hydroxylated monoclinic ZrO2(-111), with 4.5 bridging OH per nm², N atom (bonded to 2 H and C, and to Zr of the surface; donating an H bond to O) of intact adsorbed aniline, coverage 0.75 per nm² by r2SCAN+rVV10 (remark: a bond of the surface opens) → shortest bond length N-H 1.02 Å, longest bond length N-H 1.04 Å, bond length N-C 1.42 Å, bond length N-Zr (to the surface) 2.44 Å, hydrogen-bond length from H to its acceptor (donated to O) 1.84 Å, height above the adsorbate-free surface's top heavy atom 0.7 Å
bare amorphous InGaZnO₄ substrate, N atom (bonded to 3 H, and to Zn of the surface; donating an H bond to O) of intact adsorbed NH3, adsorption density 0.86 nm⁻² by r2SCAN+rVV10 (remark: one small patch, and a learned potential made the glass) → shortest bond length N-H 1.01 Å, longest bond length N-H 1.04 Å, bond length N-Zn (to the surface) 2.04 Å, hydrogen-bond length from H to its acceptor (donated to O) 1.90 Å, height above the adsorbate-free surface's top heavy atom 0.3 Å